First-principles data

r2SCAN+rVV10 predicts that the (001) surface of NbNiAs (Pnma) (14.4 Å film) has a work function of 4.1 eV.